Calculated properties

Compound & Space group & Functional & Result \\
\hline
Ba4Te3Br2 & C2/m, no. 12 & r²SCAN+rVV10 & Ba–Br nearest-neighbor distance 3.27 Å; Ba–Te nearest-neighbor distance 3.41 Å \\
CoBiAs & P2_1/c, no. 14 & DFT (r2SCAN) & absorption cross section per unit volume of a small sphere in water from 400 to 700 nm 7.2 μm²/μm³; absorption cross section per unit volume of a small sphere in water from 700 to 1350 nm 2.3 μm²/μm³ \\
Sr5Si3 & I4/mcm, no. 140 & DFT (r2SCAN) & magnetic polarization J 0.009 T; spin polarization P at the Fermi energy 29 % \\
Ba2CaCuMo2F14 & C2/c, no. 15 & r²SCAN+U & formation energy -3.32 eV/atom \\
Er3InN & Pm-3m & DFT (r2SCAN) & 450 nm reflectance 47 %; 550 nm reflectance 54 %; 633 nm reflectance 55 %; 650 nm reflectance 55 % \\
Cs3Tl2NpSe6 & C2/m & r²SCAN+rVV10 & principal EFG component Vzz at the Tl site -3.42 ×10²¹ V/m²; Tl-site field-gradient asymmetry parameter 0.34 \\
Zr4AuGe & P4/mcc, no. 124 & DFT (r2SCAN) & 450 nm reflectance 46 %; 550 nm reflectance 56 %; 633 nm reflectance 58 %; 650 nm reflectance 57 % \\
Ba2In3Ga4Sn & P-4m2, no. 115 & DFT (r2SCAN) & number of 5p electrons per tin atom in filled states 2.6; occupied Sn 5p band centre relative to EF -3.24 eV \\